Computed values

At the r2SCAN+rVV10 level, PbBrI (P21/m) (+2% biaxial strain in the (100) plane, other dimensions held) shows a mean distance to the nearest neighbour of 3.123 Å, a shortest distance from Pb to its first shell of neighbours of 3.063 Å and a longest distance from Pb to its first shell of neighbours of 3.249 Å.

At the r²SCAN level, trigonal Au2Al3 intermetallic (P-3m1) (fixed Pt2Al3 cell) shows a mean distance to the nearest neighbour of 2.472 Å and a mean distance from the Au site to its 11 nearest neighbours of 2.746 Å.